With r2SCAN+rVV10 shifted to the HSE06 gap, we obtain for C19H15BBrNO2 in No. 2 a theoretical offset of the absorption onset above the band gap of 0.00 eV, a lowest photon energy with direct absorption coefficient α_dir ≥ 10 μm⁻¹ of 2.77 eV, a linear absorption coefficient (direct transitions, 589 nm) of 0.00 per μm and a photovoltaic efficiency limit of a 0.5 μm film from direct optical transitions of 8.1 %.
Calculations on Tl3ErBi2S6 in C2/m with r2SCAN+rVV10 shifted to the HSE06 gap (remark: 4f levels left out) yield a theoretical offset of the absorption onset above the band gap of 0.64 eV, a lowest photon energy with direct absorption coefficient α_dir ≥ 10 μm⁻¹ of 2.56 eV, a linear absorption coefficient (direct transitions, 589 nm) of 0.57 per μm and a photovoltaic efficiency limit of a 0.5 μm film from direct optical transitions of 13.0 %.
With r2SCAN+U+rVV10 shifted to the HSE06 gap, we obtain for KTiCl4 in No. 15 a theoretical offset of the absorption onset above the band gap of 0.38 eV, a lowest photon energy with direct absorption coefficient α_dir ≥ 10 μm⁻¹ of 4.71 eV, a linear absorption coefficient (direct transitions, 589 nm) of 0.00 per μm and a photovoltaic efficiency limit of a 0.5 μm film from direct optical transitions of 3.1 %.
With r2SCAN shifted to the HSE06 gap, we obtain for LiPaGeS4 in Imma a theoretical offset of the absorption onset above the band gap of 0.37 eV, a lowest photon energy with direct absorption coefficient α_dir ≥ 10 μm⁻¹ of 2.68 eV, a linear absorption coefficient (direct transitions, 589 nm) of 1.1 per μm and a photovoltaic efficiency limit of a 0.5 μm film from direct optical transitions of 18.2 %.
Calculations on GeSi in No. 187 with r2SCAN shifted to the HSE06 gap yield a theoretical offset of the absorption onset above the band gap of 1.40 eV, a lowest photon energy with direct absorption coefficient α_dir ≥ 10 μm⁻¹ of 2.73 eV, a linear absorption coefficient (direct transitions, 589 nm) of 0.28 per μm and a photovoltaic efficiency limit of a 0.5 μm film from direct optical transitions of 6.4 %.
With r2SCAN shifted to the HSE06 gap, we obtain for Ce(AsO4)Br in No. 12 a theoretical offset of the absorption onset above the band gap of 0.14 eV, a lowest photon energy with direct absorption coefficient α_dir ≥ 10 μm⁻¹ of 1.79 eV, a linear absorption coefficient (direct transitions, 589 nm) of 15 per μm and a photovoltaic efficiency limit of a 0.5 μm film from direct optical transitions of 28.9 %.
Calculations on LaInTe2 in No. 160 with r2SCAN+rVV10 shifted to the HSE06 gap yield a theoretical offset of the absorption onset above the band gap of 1.08 eV, a lowest photon energy with direct absorption coefficient α_dir ≥ 10 μm⁻¹ of 1.96 eV, a linear absorption coefficient (direct transitions, 589 nm) of 15 per μm and a photovoltaic efficiency limit of a 0.5 μm film from direct optical transitions of 7.7 %.
With r2SCAN+rVV10 shifted to the HSE06 gap, we obtain for Tl3BiO3 in No. 11 a theoretical offset of the absorption onset above the band gap of 0.12 eV, a lowest photon energy with direct absorption coefficient α_dir ≥ 10 μm⁻¹ of 2.22 eV, a linear absorption coefficient (direct transitions, 589 nm) of 7.6 per μm and a photovoltaic efficiency limit of a 0.5 μm film from direct optical transitions of 25.9 %.